Calculated properties

Mn3N2 [R-3c], (0001) surface, 9.1 Å film by AM05 (remark: doubtful: it includes the strain energy of another functional's geometry) → E_surf 1.2 J/m²
Ta11Nb [Cmmm, #65], (010) face, thickness t = 20.9 Å by r2SCAN+SOC (remark: doubtful: it includes the strain energy of another functional's geometry) → E_surf 2.6 J/m²
Co4NiCu2 [R3m, #160], (11-20) face, thickness t = 6.1 Å by MACE-MPA-0 (machine-learned potential) → E_surf 2.2 J/m²
indium bismuthide [Pmmn, #59], (010) face, thickness t = 14.1 Å by PET-OMat-S (machine-learned potential) → E_surf 0.2 J/m²
Ag3Br2Cl2 [P-1, #2], (110) face, thickness t = 9.2 Å by r2SCAN → E_surf 0.2 J/m²
HfNiAuAl [P-3m1, #164], (10-10) face, thickness t = 7.3 Å by TM (remark: doubtful: it includes the strain energy of another functional's geometry) → E_surf 2.5 J/m²
LiTlZnSe2 [C2/m, #12], (010) face, thickness t = 6.2 Å by r2SCAN+SOC (remark: doubtful: it includes the strain energy of another functional's geometry) → E_surf 0.4 J/m²
Pb3SSeTe [P21/m, #11], (010) face, thickness t = 8.7 Å by PBEsol → E_surf 0.3 J/m²
Cu2HgGeS2Te2 [Fmm2, #42], (110) face, thickness t = 14.5 Å by HSE06 (remark: doubtful: it includes the strain energy of another functional's geometry) → E_surf 0.4 J/m²
La3ZnAl3Si2 [P-62m, #189], (10-10) face, thickness t = 18.7 Å by r2SCAN+SOC (remark: doubtful: it includes the strain energy of another functional's geometry) → E_surf 1.0 J/m²
YNiCuZn [R3m, #160], (11-20) face, thickness t = 4.1 Å by rMS-RPBEl (remark: doubtful: it includes the strain energy of another functional's geometry) → E_surf 1.3 J/m²
LiNbOsSn [F-43m], (110) surface, 13.4 Å film by PBEsol → E_surf 2.2 J/m²
RbAgGaF6 [C2, #5], (100) face, thickness t = 11.5 Å by PBEsol → E_surf 0.2 J/m²
MoRh [P4/mmm], (110) surface, 11.5 Å film by PET-OMat-S (machine-learned potential) → E_surf 2.7 J/m²
Au5Ag2Cu [I4/mmm, #139], (100) face, thickness t = 8.0 Å by PBEsol → E_surf 1.3 J/m²
LaRhSn2 [Cmcm, #63], (001) face, thickness t = 9.2 Å by PBEsol → E_surf 1.0 J/m²